Calculated properties

I transfer from adsorbed cyclo[CH(SiI2)CHCHCHCH] to the Si-terminated RhSi(011) surface (MnP type, indexed with b < a < c) to form adsorbed cyclo[CH(SiI)CHCHCHCH]
functional: harmonic transition-state theory on r2SCAN+rVV10//rev-vdW-DF2
remark: the same calculation in rev-vdW-DF2 missed its lab check on barriers
log10 of the forward rate constant in s⁻¹ (200 °C): 9.5
log10 of the forward rate constant in s⁻¹ (300 °C): 10.0
log10 of the forward rate constant in s⁻¹ (400 °C): 10.4
log10 of the backward rate constant in s⁻¹ (300 °C, per site at unit coverages): 11.1

reaction TiCpCl3* → Ti(cyclo[CCHCHCHCH])Cl3* + H* on Si-terminated C54-TiSi2(111)
functional: harmonic transition-state theory on rev-vdW-DF2
remark: this method missed its lab check on barriers
log10 of the forward rate constant in s⁻¹ (200 °C): 4.1
log10 of the forward rate constant in s⁻¹ (300 °C): 5.6
log10 of the forward rate constant in s⁻¹ (400 °C): 6.6
log10 of the backward rate constant in s⁻¹ (300 °C, per site at unit coverages): 4.2
log10 of the reaction probability per collision from the gas (300 °C): -6.7

decomposition of chemisorbed or physisorbed SiI2 to surface-bound SiI and I on Ni/Si-terminated NiSi(111)
functional: harmonic transition-state theory on RPBE//rev-vdW-DF2
remark: the surface itself rearranges; a bond is so stretched that an adsorbate may be little more than its pieces; the saddle has no imaginary mode on a rigid slab; the barrier may be too low, as DFT didn't follow the whole path
log10 of the forward rate constant in s⁻¹ (200 °C): 11.9
log10 of the forward rate constant in s⁻¹ (300 °C): 11.9
log10 of the forward rate constant in s⁻¹ (400 °C): 11.9

*CH3N(CH2)NH2 → *CH3N(CH)NH2 + *H over Ru(0001)
functional: harmonic transition-state theory on RPBE//rev-vdW-DF2
log10 of the forward rate constant in s⁻¹ (200 °C): 8.2
log10 of the forward rate constant in s⁻¹ (300 °C): 9.1
log10 of the forward rate constant in s⁻¹ (400 °C): 9.7
log10 of the backward rate constant in s⁻¹ (300 °C, per site at unit coverages): 7.1

reaction Ir(acac)(CO)* → Ir(CO)* + acac* on Si-terminated IrSi(011) (axes b < a < c), acac: acetylacetonate
functional: harmonic transition-state theory on RPBE//rev-vdW-DF2
remark: the barrier may be far too high, as the path may not begin at the reactant's lowest pose
log10 of the forward rate constant in s⁻¹ (200 °C): 2.5
log10 of the forward rate constant in s⁻¹ (300 °C): 4.6
log10 of the forward rate constant in s⁻¹ (400 °C): 6.1
log10 of the backward rate constant in s⁻¹ (300 °C, per site at unit coverages): 6.3

the reaction SiCl3N(CH3)2* → SiCl2N(CH3)2* + Cl* on Si-terminated ZrSi2(021) (axes c < a < b)
functional: harmonic transition-state theory on optB88-vdW//rev-vdW-DF2
remark: the same calculation in rev-vdW-DF2 missed its lab check on barriers
log10 of the forward rate constant in s⁻¹ (200 °C): 7.3
log10 of the forward rate constant in s⁻¹ (300 °C): 8.1
log10 of the forward rate constant in s⁻¹ (400 °C): 8.8
log10 of the backward rate constant in s⁻¹ (300 °C, per site at unit coverages): -3.6
log10 of the reaction probability per collision from the gas (300 °C): -2.7

reaction Ti(N(CH3)2)2(NH2)(Cp)* → Ti(N(CH3)2)(NH2)(Cp)* + N(CH3)2* on N/Ti-terminated TiN(100)
functional: harmonic transition-state theory on RPBE//rev-vdW-DF2
remark: the barrier may be too low, as DFT didn't follow the whole path
log10 of the forward rate constant in s⁻¹ (200 °C): 8.5
log10 of the forward rate constant in s⁻¹ (300 °C): 9.2
log10 of the forward rate constant in s⁻¹ (400 °C): 9.7
log10 of the backward rate constant in s⁻¹ (300 °C, per site at unit coverages): -1.3

the reaction H2O* → OH* + H* on Al-terminated Al3Ti(110)
functional: harmonic transition-state theory on r2SCAN+rVV10//rev-vdW-DF2
remark: the same calculation in rev-vdW-DF2 missed its lab check on barriers
log10 of the forward rate constant in s⁻¹ (200 °C): 7.5
log10 of the forward rate constant in s⁻¹ (300 °C): 8.3
log10 of the forward rate constant in s⁻¹ (400 °C): 8.9
log10 of the backward rate constant in s⁻¹ (300 °C, per site at unit coverages): 0.2
log10 of the reaction probability per collision from the gas (300 °C): -2.0